First-principles data

Crystal; Case; Method; Remark; Transition level below conduction band (+1/-1) [eV]
one N atom replacing one O atom in amorphous In-Zn oxide (In:Zn atomic ratio 2:1); in place of an O atom that had three In nearest neighbors at 2.05, 2.11 and 2.13 Å; r2SCAN meta-GGA; "a learned potential made the glass; not checked against measurements, and a related check on crystals missed; the RPA puts such levels lower in energy; one site in one model"; 0.27
one Cl atom replacing one O atom in amorphous In-Ga oxide (In:Ga atomic ratio 1:1); mean across sites; HISS; "a learned potential made the glass; not checked against measurements; some of its traps are shallow in r2SCAN, and may ionise in a larger cell"; -0.49